Formula	Space group	System	Functional	Remark	Result
amorphous Ga-Zn oxide (Ga:Zn = 1:1)	-	Zn atom (neighbours O at 1.92, 1.94 and 2.08 Å; H at 1.59 Å; nearest metal Zn at 2.83 Å; 1.59 Å from the defect) at interstitial H (charge -1; as H on metal; nearest metals Zn at 1.6 Å, Zn at 1.8 Å, Ga at 3.1 Å, Ga at 3.1 Å and Zn at 3.3 Å)	LAK ΔSCF on r²SCAN geometries	not checked against measurements; a learned potential made the glass; usually not the lowest form at this charge; without the cell's charged background, about 0.2 eV higher per unit of positive charge	E$_{B}$(Zn 2p) − ⟨E$_{B}$(Zn 2p, defect-free film)⟩ -0.18 eV
amorphous oxide with a metal composition of In:Ga:Zn = 2:1:3	-	Zn atom (with a share of the trapped electrons; neighbours O at 1.92, 2.03 and 2.11 Å; nearest metal In at 2.49 Å; 4.28 Å from the defect) at interstitial H (charge -1; as a hydroxyl; nearest metals In at 2.3 Å, In at 2.5 Å, Zn at 2.5 Å, Zn at 2.6 Å and Zn at 2.7 Å)	HSE06 ΔSCF on r²SCAN geometries	not checked against measurements; a learned potential made the glass; metals trap two of the electrons, and in HSE06 such forms are almost never as stable as charge +1; without the cell's charged background, about 0.2 eV higher per unit of positive charge	E$_{B}$(Zn 2p) − ⟨E$_{B}$(Zn 2p, defect-free film)⟩ -0.05 eV
amorphous oxide with a metal composition of In:Ga:Zn = 3:2:1	-	Zn atom (neighbours O at 1.97, 1.99 and 2.00 Å; H at 1.71 Å; nearest metal Ga at 3.06 Å; 1.71 Å from the defect) at interstitial H (charge -1; as H on metal; nearest metals Zn at 1.7 Å, In at 1.8 Å, In at 2.6 Å, In at 3.3 Å and Ga at 3.7 Å)	r²SCAN ΔSCF	not checked against measurements; a learned potential made the glass; usually not the lowest form at this charge; without the cell's charged background, about 0.2 eV higher per unit of positive charge	E$_{B}$(Zn 2p) − ⟨E$_{B}$(Zn 2p, defect-free film)⟩ 0.25 eV
amorphous oxide with a metal composition of In:Ga:Zn = 1:3:6	-	Zn atom (neighbours O at 1.91, 1.95 and 2.08 Å; H at 1.71 Å; nearest metal Zn at 2.58 Å; 1.71 Å from the defect) at an O vacancy holding two H (charge 0; as two H on metals; the missing O was bonded to 4 Zn; nearest metals Zn at 1.8 Å, Zn at 2.1 Å, Zn at 2.4 Å, Zn at 2.8 Å and Ga at 3.4 Å)	r²SCAN ΔSCF	not checked against measurements; a learned potential made the glass	E$_{B}$(Zn 2p) − ⟨E$_{B}$(Zn 2p, defect-free film)⟩ 0.16 eV
amorphous Al$_{2}$O$_{3}$/amorphous InGaZnO$_{4}$ heterostructure	-	Zn atom (bonded to 4 O at 1.83 to 2.08 Å; 4.0 Å from the defect's centre; 2.4 Å into the amorphous InGaZnO4 from the interface) at C on O's site with added H (charge +7; 4.6 Å into the amorphous InGaZnO4 from the interface) in a stack	HSE06 ΔSCF	atoms' shifts narrowly missed their lab check; one small model of the interface; includes a wider rearrangement of the stack; an unsure alignment; atoms move off their sites	Zn 2p XPS peak shift toward higher binding energy from the average position inside the amorphous InGaZnO$_{4}$ before the defect is introduced 1.44 eV
amorphous In-Ga-Zn oxide (In:Ga:Zn = 5:1:3)	-	Zn atom (neighbours O at 1.95, 1.99, 2.01 and 2.01 Å; nearest metal In at 3.07 Å; 2.89 Å from the defect) at an O vacancy (charge +2; the missing O was bonded to 2 In and 1 Ga; nearest metals In at 1.4 Å, In at 2.5 Å, Zn at 2.9 Å, Ga at 3.0 Å and Zn at 3.3 Å)	r²SCAN ΔSCF	not checked against measurements; a learned potential made the glass; includes a lasting rearrangement of the glass; without the cell's charged background, about 0.2 eV higher per unit of positive charge	E$_{B}$(Zn 2p) − ⟨E$_{B}$(Zn 2p, defect-free film)⟩ -0.22 eV
amorphous oxide with a metal composition of In:Ga:Zn = 3:1:1	-	Zn atom (neighbours O at 2.00, 2.02, 2.05 and 2.11 Å; H at 1.72 Å; nearest metal In at 2.81 Å; 1.72 Å from the defect) at interstitial H (charge -1; as H on metal; nearest metals Zn at 1.7 Å, In at 1.8 Å, Zn at 2.8 Å, Ga at 3.1 Å and In at 3.2 Å)	r²SCAN ΔSCF	not checked against measurements; a learned potential made the glass; usually not the lowest form at this charge; without the cell's charged background, about 0.2 eV higher per unit of positive charge	E$_{B}$(Zn 2p) − ⟨E$_{B}$(Zn 2p, defect-free film)⟩ 0.13 eV
amorphous oxide with a metal composition of In:Ga:Zn = 5:1:6	-	Zn atom (neighbours O at 1.94, 1.99, 2.01 and 2.05 Å; nearest metal Zn at 2.72 Å), quenched, defect-free, sample ID 6	r²SCAN ΔSCF	not checked against measurements; a learned potential made the glass	E$_{B}$(Zn 2p) − ⟨E$_{B}$(Zn 2p, defect-free film)⟩ 0.11 eV
wurtzite AlN	#186	S–Zn defect pair (S$_\text{N}$–Zn$_\text{Al}$), charge 0, atom: Zn with 3 N at 1.97 to 1.98 Å and 1 S at 2.25 Å, part of the defect	r²SCAN ΔSCF	such values missed their lab check, which had only other elements	Zn 2p core-level binding energy shift relative to substitutional Zn on the Al site in charge state -1 0.88 eV; initial-state contribution to the Zn 2p core-level shift relative to substitutional Zn on the Al site in charge state -1 1.15 eV; final-state screening term in ΔE$_{B}$(Zn 2p) relative to Zn_Al(q = -1) -0.27 eV
amorphous In-Ga-Zn oxide (In:Ga:Zn = 1:1:4)	-	Zn atom (neighbours O at 1.97, 2.00 and 2.00 Å; H at 1.67 Å; nearest metal Zn at 3.02 Å; 1.67 Å from the defect) at an O vacancy holding two H (charge 0; as two H on metals; the missing O was bonded to 2 In and 2 Zn; nearest metals In at 2.0 Å, Zn at 2.1 Å, Zn at 2.2 Å, In at 2.9 Å and Ga at 3.1 Å)	HSE06 ΔSCF on r²SCAN geometries	not checked against measurements; a learned potential made the glass	E$_{B}$(Zn 2p) − ⟨E$_{B}$(Zn 2p, defect-free film)⟩ 0.31 eV
amorphous In-Ga-Zn oxide (In:Ga:Zn = 3:1:2)	-	Zn atom (neighbours O at 1.96, 1.98 and 2.00 Å; H at 1.64 Å; nearest metal Zn at 3.05 Å; 1.64 Å from the defect) at interstitial H (charge -1; as H on metal; nearest metals Zn at 1.6 Å, Zn at 1.8 Å, Zn at 3.0 Å, Zn at 3.6 Å and Ga at 3.7 Å)	LAK ΔSCF on r²SCAN geometries	not checked against measurements; a learned potential made the glass; usually not the lowest form at this charge; includes a lasting rearrangement of the glass; without the cell's charged background, about 0.2 eV higher per unit of positive charge	E$_{B}$(Zn 2p) − ⟨E$_{B}$(Zn 2p, defect-free film)⟩ 0.00 eV
amorphous In-Ga-Zn oxide (In:Ga:Zn = 1:4:1)	-	Zn atom (neighbours O at 1.91, 1.96, 2.02 and 2.08 Å; nearest metal Ga at 2.80 Å), defect-free, quenched sample 7	LAK ΔSCF on r²SCAN geometries	not checked against measurements; a learned potential made the glass	E$_{B}$(Zn 2p) − ⟨E$_{B}$(Zn 2p, defect-free film)⟩ 0.32 eV
amorphous oxide with a metal composition of In:Ga:Zn = 1:1:2	-	Zn atom (with a share of the trapped electrons; neighbours O at 1.91, 1.95 and 2.02 Å; nearest metal In at 2.60 Å; 2.06 Å from the defect) at an O vacancy with one H 3.1 Å away (charge -1; as H on metal; the missing O was bonded to 2 Ga and 1 Zn; the metals nearest to the vacant site are In at 1.8 Å, Zn at 2.1 Å, Ga at 2.7 Å, In at 3.0 Å and Ga at 3.1 Å)	HSE06 ΔSCF on r²SCAN geometries	not checked against measurements; a learned potential made the glass; it may ionize in a larger cell; metals trap two of the electrons, and in HSE06 such forms are almost never as stable as charge +1; without the cell's charged background, about 0.2 eV higher per unit of positive charge	E$_{B}$(Zn 2p) − ⟨E$_{B}$(Zn 2p, defect-free film)⟩ -0.46 eV
a-InGaZnO$_{4}$ cooled at a rate of 3 × 10¹² K/s	-	Zn atom (neighbours O at 1.90, 1.94 and 2.07 Å; H at 1.74 Å; nearest metal Ga at 3.18 Å; 1.74 Å from the defect) at an O vacancy holding one H (charge +1; as H on metal; the missing O was bonded to 1 In, 1 Ga and 1 Zn; nearest metals Zn at 1.8 Å, In at 2.0 Å, Ga at 2.5 Å, Ga at 3.3 Å and In at 3.7 Å)	r²SCAN ΔSCF	not checked against measurements; a learned potential made the glass; without the cell's charged background, about 0.2 eV higher per unit of positive charge	E$_{B}$(Zn 2p) − ⟨E$_{B}$(Zn 2p, defect-free film)⟩ 0.52 eV
amorphous Al$_{2}$O$_{3}$/amorphous In$_{3}$GaZn$_{2}$O$_{8}$ heterostructure	-	Zn atom (bonded to 3 O at 1.88 to 1.92 Å; 5.3 Å from the defect's centre; 1.6 Å into the amorphous In3GaZn2O8 from the interface) at an In vacancy with added H (charge +1; spin moment 1 μB; 1.6 Å into the amorphous In3GaZn2O8 from the interface) in a stack	r²SCAN ΔSCF on HSE06 geometries	atoms' shifts narrowly missed their lab check; one small model of the interface; the mean of any spin-split line; the passivant doesn't stay bonded at the defect	Zn 2p chemical shift relative to the same atom in the absence of the defect 0.64 eV
amorphous SiO2 on amorphous InGaZnO4 (model 2)	-	Zn atom (bonded to 4 O at 1.93 to 2.12 Å; 1.9 Å from the defect's centre; 2.1 Å into the amorphous InGaZnO4 from the interface) at N on O's site with added H (charge +5; spin moment 1 μB; 0.9 Å into the amorphous InGaZnO4 from the interface) in a stack	HSE06 ΔSCF	atoms' shifts narrowly missed their lab check; one small model of the interface; the mean of any spin-split line; includes a wider rearrangement of the stack; an unsure alignment; atoms move off their sites	Zn 2p chemical shift relative to the same atom in the absence of the defect 1.58 eV
amorphous In-Zn oxide (In:Zn = 1:5)	-	Zn atom (neighbours O at 1.93, 1.98, 2.02 and 2.40 Å; nearest metal Zn at 2.98 Å; 2.41 Å from the defect) at interstitial H (charge +1; as a hydroxyl; nearest metals Zn at 2.3 Å, Zn at 2.4 Å, Zn at 2.5 Å, Zn at 2.6 Å and Zn at 3.1 Å)	r²SCAN ΔSCF	not checked against measurements; a learned potential made the glass; without the cell's charged background, about 0.2 eV higher per unit of positive charge	E$_{B}$(Zn 2p) − ⟨E$_{B}$(Zn 2p, defect-free film)⟩ 0.78 eV
non-crystalline Ga-Zn oxide of metal composition Ga:Zn = 1:5	-	Zn atom (with a share of the trapped electrons; neighbours O at 1.94, 1.98 and 2.46 Å; nearest metal Ga at 2.42 Å; 1.51 Å from the defect) at an O vacancy with one H 2.8 Å away (charge -1; as H on metal; the missing O was bonded to 1 Ga and 2 Zn; the metals nearest to the vacant site are Zn at 1.5 Å, Ga at 1.6 Å, Zn at 1.9 Å, Zn at 3.2 Å and Zn at 3.5 Å)	LAK ΔSCF on r²SCAN geometries	not checked against measurements; a learned potential made the glass; metals trap two of the electrons, and in HSE06 such forms are almost never as stable as charge +1; without the cell's charged background, about 0.2 eV higher per unit of positive charge	E$_{B}$(Zn 2p) − ⟨E$_{B}$(Zn 2p, defect-free film)⟩ 0.20 eV
amorphous Ga-Zn oxide (Ga:Zn = 1:2)	-	Zn atom (with a share of the trapped electrons; neighbours O at 2.01, 2.14 and 2.19 Å; nearest metal Zn at 2.46 Å; 1.97 Å from the defect) at an O vacancy (charge 0; the missing O was bonded to 4 Zn; nearest metals Zn at 1.7 Å, Zn at 1.8 Å, Zn at 2.0 Å, Zn at 3.1 Å and Zn at 3.3 Å)	HSE06 ΔSCF on r²SCAN geometries	not checked against measurements; a learned potential made the glass	E$_{B}$(Zn 2p) − ⟨E$_{B}$(Zn 2p, defect-free film)⟩ -0.20 eV
amorphous oxide with a metal composition of In:Ga:Zn = 1:2:1	-	Zn atom (neighbours O at 1.95, 1.99, 2.13 and 2.28 Å; H at 1.69 Å; nearest metal Ga at 2.79 Å; 1.69 Å from the defect) at interstitial H (charge -1; as H on metal; nearest metals Zn at 1.7 Å, Ga at 1.9 Å, Zn at 2.4 Å, Ga at 2.5 Å and In at 3.4 Å)	HSE06 ΔSCF on r²SCAN geometries	not checked against measurements; a learned potential made the glass; usually not the lowest form at this charge; without the cell's charged background, about 0.2 eV higher per unit of positive charge	E$_{B}$(Zn 2p) − ⟨E$_{B}$(Zn 2p, defect-free film)⟩ -0.06 eV
amorphous In-Ga-Zn oxide (In:Ga:Zn = 1:3:2)	-	Zn atom (neighbours O at 1.93, 1.94, 1.97 and 2.03 Å; nearest metal Ga at 2.83 Å; 3.93 Å from the defect) at interstitial H (charge +1; as a hydroxyl; nearest metals Ga at 2.4 Å, In at 2.5 Å, In at 2.5 Å, Zn at 2.7 Å and Ga at 2.9 Å)	LAK ΔSCF on r²SCAN geometries	not checked against measurements; a learned potential made the glass; without the cell's charged background, about 0.2 eV higher per unit of positive charge	E$_{B}$(Zn 2p) − ⟨E$_{B}$(Zn 2p, defect-free film)⟩ 0.05 eV
non-crystalline In-Zn oxide of metal composition In:Zn = 1:3	-	Zn atom (with a share of the trapped electrons; neighbours O at 2.03 and 2.10 Å; H at 1.58 Å; nearest metal Zn at 2.66 Å; 1.28 Å from the defect) at an O vacancy holding one H (charge -1; as H on metal; the missing O was bonded to 1 In and 3 Zn; nearest metals Zn at 1.3 Å, In at 2.0 Å, Zn at 2.1 Å, Zn at 2.3 Å and Zn at 3.1 Å)	r²SCAN ΔSCF	not checked against measurements; a learned potential made the glass; it may ionize in a larger cell; metals trap two of the electrons, and in HSE06 such forms are almost never as stable as charge +1; without the cell's charged background, about 0.2 eV higher per unit of positive charge	E$_{B}$(Zn 2p) − ⟨E$_{B}$(Zn 2p, defect-free film)⟩ 0.45 eV
amorphous In-Zn oxide (In:Zn = 5:1)	-	Zn atom (neighbours O at 2.01, 2.02, 2.03, 2.11 and 2.35 Å; nearest metal In at 2.84 Å), defect-free, quenched sample 4	LAK ΔSCF on r²SCAN geometries	not checked against measurements; a learned potential made the glass	E$_{B}$(Zn 2p) − ⟨E$_{B}$(Zn 2p, defect-free film)⟩ 0.32 eV
β-Ga2O3	C2/m	Cl on O's site next to Zn on Ga's site, charge 0, on the O site with 3 Ga at 1.84 to 1.94 Å and the Ga site with 4 O at 1.84 to 1.87 Å, atom: Zn with 3 O at 1.86 to 1.89 Å and 1 Cl at 2.35 Å, part of the defect	HSE06 ΔSCF on r²SCAN geometries	such values missed their lab check, which had only other elements	Zn 2p core-level binding energy shift relative to substitutional Zn on the Ga site in charge state -1 0.99 eV